First-principles data

With r²SCAN, we obtain for the GaAlN2 (10-10) surface (P3m1) a surface energy of 2.1 J/m2.
Calculations on the rocksalt manganese monotelluride (111) surface with r²SCAN yield a surface energy of 0.3 J/m2.
Calculations on the Ho2Th (001) surface (Immm) with r²SCAN yield a surface energy of 1.1 J/m2.
Calculations on the CuSbSe (100) surface (Pbcn) with r²SCAN yield a surface energy of 0.3 J/m2.
With r2SCAN+U, we obtain for the LiNi3AlO5 (101) surface (Cm) a surface energy of 1.1 J/m2.
With r²SCAN, we obtain for the L12 Fe3Pt (221) surface (Pm-3m) a surface energy of 2.1 J/m2.
Calculations on the (100) surface of Be2SnGeP4 (I-4) with r²SCAN yield a surface energy of 1.1 J/m2.